DFT results

## amorphous multicomponent oxide with In, Ga and Zn cations in a mole ratio of 1:2:1, O atom (bonded to 1 Ga and 2 Zn; 3.65 Å from the defect) at an O vacancy holding one H (charge +1; as H on metal; the missing O was bonded to 1 In, 1 Ga and 1 Zn; nearest metals Ga at 1.8 Å, Zn at 2.3 Å, In at 2.6 Å, Ga at 3.2 Å and Zn at 3.3 Å)
r2SCAN results
remark: not checked against measurements; a learned potential made the glass; without the cell's charged background, about 0.2 eV higher per unit of positive charge; with the core hole its sign may differ
initial-state contribution to the O 1s binding energy shift from the average over O atoms in the defect-free film: -0.55 eV
initial-state chemical shift of the O 1s XPS binding energy from the same atom's defect-free value: -0.06 eV

## amorphous multicomponent oxide with In, Ga and Zn cations in a mole ratio of 2:1:3, O atom (neighbours Zn at 2.00 Å (which has 4 O), In at 2.05 Å (5 O), In at 2.13 Å (6 O), Zn at 2.18 Å (5 O)), defect-free, melt-quenched sample 6
r2SCAN results
remark: not checked against measurements; a learned potential made the glass
initial-state contribution to the O 1s binding energy shift from the average over O atoms in the defect-free film: -0.30 eV